DFT results

Within r²SCAN+rVV10, WOs₃ (Pmmn, No. 59) is found to have a density of states within about 0.2 eV of the Fermi energy of 0.761 states/eV per atom.
Pd₃Zn (Cmmm, No. 65) was studied in PBEsol, where its density of states within about 0.2 eV of the Fermi energy equals 0.839 states/eV per atom, its ⟨v_F⟩ equals 3.866 10⁵ m/s, its polycrystalline shear modulus in the Voigt-Reuss-Hill approximation equals 58.92 GPa, its aggregate Young's modulus Y (VRH) equals 159.9 GPa, its Poisson's ratio ν_H in the Hill approximation equals 0.357 and its v_L (polycrystal) equals 4.852 km/s.